DFT results

Ca3 Ni2 Zn3 (Pnma, no. 62) / DFT (r2SCAN) / Fermi-level DOS projected onto Ca 3d orbitals (per eV per Ca atom) 0.39 / Fermi-level DOS projected onto Ni 3d orbitals (per eV per Ni atom) 0.38 / Fermi-level DOS projected onto Zn 3d orbitals (per eV per Zn atom) 0.006
Al1 Fe2 Ga1 Pt2 Ti2 (P-4m2, no. 115) / DFT (r2SCAN) / mean atoms-in-molecules (AIM) basin volume for Ti 9.2 Å^3 / mean atoms-in-molecules (AIM) basin volume for Fe 13.8 Å^3 / mean atoms-in-molecules (AIM) basin volume for Pt 23.3 Å^3 / mean atoms-in-molecules (AIM) basin volume for Ga 12.6 Å^3 / mean atoms-in-molecules (AIM) basin volume for Al 6.2 Å^3